DFT results

A surface Al atom (bonded to 3 N and F; 1.8 Å below the adsorbate-free surface's top heavy atom; one of 2 alike) beside intact adsorbed HBr on F-covered AlN(0001) (3 F per 4 topmost Al) (1.00 nm⁻² coverage) was studied in r²SCAN ΔSCF on r²SCAN+rVV10 geometries (remark: its lab check passed, but had no case like this; the slab has an unscreened polarization field; at best metastable, as a reacted form is lower; a bond of the surface opens), where its final-state (screening) contribution to the Al 2p3/2 binding energy shift from the substrate line equals 0.29 eV.